Simulation summary

Ni4SbPAs2 (space group Pmm2), 1 + 1 superlattice | PBEsol | density of states N(E) averaged over approximately EF ± 0.4 eV 0.558 states/eV per atom